Calculated properties

We ran r2SCAN+SOC on Ru2Al3 (I4/mmm) (remark: not checked against measurements) and found that its total Fermi surface area, summed over both spins is 17.7 Å⁻², its average carrier speed at the Fermi level is 6.55 ×10⁵ m/s and its Fermi-level DOS per atom is 0.234 states/(eV atom).
We ran HSE06 on Li2AgSn (F-43m) (remark: not checked against measurements) and found that its total Fermi surface area, summed over both spins is 25.1 Å⁻², its average carrier speed at the Fermi level is 11.8 ×10⁵ m/s and its Fermi-level DOS per atom is 0.237 states/(eV atom).
We ran PBEsol on MgAu2Ga (P63/mmc) (remark: not checked against measurements) and found that its total Fermi surface area, summed over both spins is 22.2 Å⁻², its average carrier speed at the Fermi level is 11.7 ×10⁵ m/s and its Fermi-level DOS per atom is 0.224 states/(eV atom).
We ran LAK on hcp Ca (P63/mmc) (remark: not checked against measurements) and found that its total Fermi surface area, summed over both spins is 19.5 Å⁻², its average carrier speed at the Fermi level is 5.38 ×10⁵ m/s and its Fermi-level DOS per atom is 1.17 states/(eV atom).
When Li2AuIn (F-43m) is calculated with LAK (remark: not checked against measurements), the total Fermi surface area, summed over both spins is 31.2 Å⁻², the average carrier speed at the Fermi level is 11.9 ×10⁵ m/s and the Fermi-level DOS per atom is 0.286 states/(eV atom).
When Hf2Si (I4/mcm) is calculated with TASK (remark: not checked against measurements), the total Fermi surface area, summed over both spins is 14.6 Å⁻², the average carrier speed at the Fermi level is 6.00 ×10⁵ m/s and the Fermi-level DOS per atom is 0.338 states/(eV atom).
We ran PBEsol on fluorite-type platinum dialuminide (Fm-3m) (remark: not checked against measurements) and found that its total Fermi surface area, summed over both spins is 37.5 Å⁻², its average carrier speed at the Fermi level is 10.7 ×10⁵ m/s and its Fermi-level DOS per atom is 0.394 states/(eV atom).
We ran r2SCAN+SOC on cubic zirconium mononitride (remark: not checked against measurements) and found that its total Fermi surface area, summed over both spins is 45.5 Å⁻², its average carrier speed at the Fermi level is 10.8 ×10⁵ m/s and its Fermi-level DOS per atom is 0.324 states/(eV atom).
When CaNi2Si2 (I4/mmm) is calculated with HSE06 (remark: not checked against measurements; this method has a lower state, which isn't used), the total Fermi surface area, summed over both spins is 32.6 Å⁻², the average carrier speed at the Fermi level is 7.45 ×10⁵ m/s and the Fermi-level DOS per atom is 0.426 states/(eV atom).
We ran r2SCAN on CaZn2Al2 (I4/mmm) (remark: not checked against measurements) and found that its total Fermi surface area, summed over both spins is 26.0 Å⁻², its average carrier speed at the Fermi level is 9.71 ×10⁵ m/s and its Fermi-level DOS per atom is 0.335 states/(eV atom).
We ran LAK on MnP-type rhodium monosilicide (remark: not checked against measurements) and found that its total Fermi surface area, summed over both spins is 10.4 Å⁻², its average carrier speed at the Fermi level is 3.75 ×10⁵ m/s and its Fermi-level DOS per atom is 0.256 states/(eV atom).
We ran HSE06 on AgCd (Pm-3m) (remark: not checked against measurements; the lattice has imaginary phonons at 295 K in one or more functionals) and found that its total Fermi surface area, summed over both spins is 33.4 Å⁻², its average carrier speed at the Fermi level is 17.4 ×10⁵ m/s and its Fermi-level DOS per atom is 0.226 states/(eV atom).
We ran r2SCAN on Os2Al3 (I4/mmm) (remark: not checked against measurements) and found that its total Fermi surface area, summed over both spins is 19.2 Å⁻², its average carrier speed at the Fermi level is 6.32 ×10⁵ m/s and its Fermi-level DOS per atom is 0.296 states/(eV atom).
We ran PBEsol on YRh5 (P6/mmm) (remark: not checked against measurements; the lattice has imaginary phonons at 295 K in one or more functionals) and found that its total Fermi surface area, summed over both spins is 42.9 Å⁻², its average carrier speed at the Fermi level is 4.20 ×10⁵ m/s and its Fermi-level DOS per atom is 1.21 states/(eV atom).
When LuOs2Si2 (I4/mmm) is calculated with r2SCAN+SOC (remark: not checked against measurements), the total Fermi surface area, summed over both spins is 24.3 Å⁻², the average carrier speed at the Fermi level is 5.05 ×10⁵ m/s and the Fermi-level DOS per atom is 0.537 states/(eV atom).
When hexagonal rhenium diboride is calculated with r2SCAN+SOC (remark: not checked against measurements), the total Fermi surface area, summed over both spins is 27.6 Å⁻², the average carrier speed at the Fermi level is 8.47 ×10⁵ m/s and the Fermi-level DOS per atom is 0.200 states/(eV atom).
We ran HSE06 on L12 scandium trialuminide (remark: not checked against measurements) and found that its total Fermi surface area, summed over both spins is 23.0 Å⁻², its average carrier speed at the Fermi level is 10.6 ×10⁵ m/s and its Fermi-level DOS per atom is 0.256 states/(eV atom).
We ran HSE06 on Y2Rh3Ge (R-3m) (remark: not checked against measurements) and found that its total Fermi surface area, summed over both spins is 22.1 Å⁻², its average carrier speed at the Fermi level is 6.02 ×10⁵ m/s and its Fermi-level DOS per atom is 0.436 states/(eV atom).
We ran HSE06 on NbRh (Pmma) (remark: not checked against measurements; the lattice has imaginary phonons at 295 K in one or more functionals) and found that its total Fermi surface area, summed over both spins is 36.3 Å⁻², its average carrier speed at the Fermi level is 5.75 ×10⁵ m/s and its Fermi-level DOS per atom is 0.672 states/(eV atom).
When Li2RhAl (F-43m) is calculated with r2SCAN (remark: not checked against measurements), the total Fermi surface area, summed over both spins is 31.8 Å⁻², the average carrier speed at the Fermi level is 8.84 ×10⁵ m/s and the Fermi-level DOS per atom is 0.302 states/(eV atom).
When NbIr (Pmma) is calculated with PBEsol (remark: not checked against measurements; the lattice has imaginary phonons at 295 K in one or more functionals), the total Fermi surface area, summed over both spins is 37.8 Å⁻², the average carrier speed at the Fermi level is 5.32 ×10⁵ m/s and the Fermi-level DOS per atom is 0.774 states/(eV atom).
We ran TASK on L21 Cu2TiAl (remark: not checked against measurements) and found that its total Fermi surface area, summed over both spins is 26.6 Å⁻², its average carrier speed at the Fermi level is 5.84 ×10⁵ m/s and its Fermi-level DOS per atom is 0.379 states/(eV atom).
We ran r2SCAN+SOC on Au2InGa2 (P63/mmc) (remark: not checked against measurements) and found that its total Fermi surface area, summed over both spins is 23.8 Å⁻², its average carrier speed at the Fermi level is 10.3 ×10⁵ m/s and its Fermi-level DOS per atom is 0.320 states/(eV atom).
We ran RPBE on LaRh3Si2 (P6/mmm) (remark: not checked against measurements; the lattice has imaginary phonons at 295 K in one or more functionals) and found that its total Fermi surface area, summed over both spins is 17.1 Å⁻², its average carrier speed at the Fermi level is 7.65 ×10⁵ m/s and its Fermi-level DOS per atom is 0.258 states/(eV atom).
We ran r2SCAN+SOC on Cu3Ti-type Cu3Sn (with b the longer of the a and b axes) (remark: not checked against measurements) and found that its total Fermi surface area, summed over both spins is 31.2 Å⁻², its average carrier speed at the Fermi level is 11.1 ×10⁵ m/s and its Fermi-level DOS per atom is 0.251 states/(eV atom).
When Ti2AlC MAX phase (P63/mmc) is calculated with PBEsol (remark: not checked against measurements), the total Fermi surface area, summed over both spins is 18.2 Å⁻², the average carrier speed at the Fermi level is 4.99 ×10⁵ m/s and the Fermi-level DOS per atom is 0.316 states/(eV atom).
When PtIn2 (Fm-3m) is calculated with PBEsol (remark: not checked against measurements), the total Fermi surface area, summed over both spins is 32.5 Å⁻², the average carrier speed at the Fermi level is 11.8 ×10⁵ m/s and the Fermi-level DOS per atom is 0.382 states/(eV atom).
When Li2Pt (P6/mmm) is calculated with LAK (remark: not checked against measurements; the lattice has imaginary phonons at 295 K in one or more functionals), the total Fermi surface area, summed over both spins is 22.7 Å⁻², the average carrier speed at the Fermi level is 9.61 ×10⁵ m/s and the Fermi-level DOS per atom is 0.215 states/(eV atom).
When PtAg3 (Pm-3m) is calculated with PBEsol (remark: not checked against measurements), the total Fermi surface area, summed over both spins is 31.4 Å⁻², the average carrier speed at the Fermi level is 9.98 ×10⁵ m/s and the Fermi-level DOS per atom is 0.365 states/(eV atom).
We ran r2SCAN+SOC on LiCu2Si (Fm-3m) (remark: not checked against measurements) and found that its total Fermi surface area, summed over both spins is 33.5 Å⁻², its average carrier speed at the Fermi level is 11.2 ×10⁵ m/s and its Fermi-level DOS per atom is 0.217 states/(eV atom).
We ran LAK on LiPdIn2 (Fm-3m) (remark: not checked against measurements) and found that its total Fermi surface area, summed over both spins is 24.4 Å⁻², its average carrier speed at the Fermi level is 13.0 ×10⁵ m/s and its Fermi-level DOS per atom is 0.208 states/(eV atom).
When Pd3In (Pm-3m) is calculated with LAK (remark: not checked against measurements), the total Fermi surface area, summed over both spins is 29.3 Å⁻², the average carrier speed at the Fermi level is 6.52 ×10⁵ m/s and the Fermi-level DOS per atom is 0.690 states/(eV atom).